First-principles data

crystal  symmetry  case  functional  remark  E<sub>surf</sub> [J/m²]
Ta<sub>2</sub>WRe  Fm-3m  (331) slab  r2SCAN meta-GGA  -  3.60
YSb<sub>3</sub>S<sub>6</sub>  P2<sub>1</sub>/m  (001) slab  r2SCAN meta-GGA  -  0.13
SrNi<sub>4</sub>O<sub>8</sub>  R-3m  (01-15) slab  r2SCAN meta-GGA  may be polar  0.87
Ta<sub>4</sub>NiGa  P4/mcc  (310) slab, no spin  r2SCAN meta-GGA  -  3.00
Pt2Si3  P63/mmc  (20-21) surface  DFT (PBEsol)  -  1.31
BiGaO4  Cmmm  (010) surface  r2SCAN meta-GGA  -  0.69
MgBeSe<sub>2</sub>  I-42d  (103) slab  r2SCAN meta-GGA  -  0.66
Hf<sub>3</sub>SnO<sub>8</sub>  P1  (11-1) slab  r2SCAN meta-GGA  -  1.38
Rb<sub>2</sub>CN<sub>2</sub>  C2/m  (010) slab  r2SCAN meta-GGA  -  0.22
CoAlSi  Pnma  (111) slab, no spin  r2SCAN meta-GGA  -  1.78
K<sub>2</sub>Ag<sub>2</sub>SnSe<sub>4</sub>  P2/c  (120) slab  r²SCAN+rVV10  -  0.43
Sr<sub>2</sub>(NO<sub>3</sub>)(OH)<sub>3</sub>  P-62m  (11-21) slab  r²SCAN+rVV10  may be polar  0.73
Fe<sub>5</sub>Ge<sub>2</sub>  R-3m  (11-20) slab  r²SCAN+rVV10  -  2.09
CaAl2O4  P21/m  (010) surface  r2SCAN meta-GGA  -  1.10
Ca<sub>2</sub>Pd<sub>3</sub>Cu  R-3m  (02-21) slab  r2SCAN meta-GGA  -  1.20
Ba<sub>2</sub>CdAs<sub>2</sub>  Cmc2<sub>1</sub>  (150) slab  r²SCAN+rVV10  -  0.74
ScMn<sub>6</sub>GaGe<sub>5</sub>  P-6m2  (10-11) slab  r2SCAN meta-GGA  -  1.43
CoGa<sub>2</sub>  P4/mmm  (100) slab, no spin  r²SCAN+rVV10  -  1.50
ordered Zr<sub>0.75</sub>Ti<sub>0.25</sub>Fe<sub>2</sub>  R3m  (01-18) slab  r2SCAN meta-GGA  -  2.51
NdPt<sub>2</sub>In<sub>7</sub>  I4/mmm  (105) slab  r²SCAN+rVV10  -  1.13
MgTaOs<sub>2</sub>  Fm-3m  (311) slab  r2SCAN meta-GGA  -  2.76
HgCd<sub>2</sub>Te<sub>2</sub>S  Cmc2<sub>1</sub>  (100) slab  r²SCAN+rVV10  -  0.35
Sr<sub>3</sub>(BO<sub>3</sub>)P  P6<sub>3</sub>/mmc  (0001) slab  r2SCAN meta-GGA  may be polar  0.93
Sc<sub>4</sub>SnS<sub>2</sub>  Cmcm  (023) slab  r2SCAN meta-GGA  -  1.07
Ag<sub>2</sub>F<sub>3</sub>  R-3c  (01-18) slab  r2SCAN meta-GGA  perhaps lowered by a distortion  0.24
NaTl<sub>2</sub>InF<sub>6</sub>  Fm-3m  (331) slab  r2SCAN meta-GGA  -  0.40
Na<sub>2</sub>MgCl<sub>4</sub>  Pbam  (010) slab  r2SCAN meta-GGA  -  0.28
CuBS<sub>2</sub>  I-42d  (102) slab  r2SCAN meta-GGA  -  0.46
LaAgNb<sub>2</sub>O<sub>7</sub>  I-4m2  (001) slab  r2SCAN meta-GGA  may be polar  1.09
Ni<sub>3</sub>Sn<sub>4</sub>  C2/m  (10-1) slab, no spin  DFT (PBEsol)  -  1.09
Ti<sub>6</sub>PtGa  Pm-3  (321) slab  r2SCAN meta-GGA  -  2.10
SnVO<sub>4</sub>  Cmmm  (021) slab  r2SCAN meta-GGA  -  0.75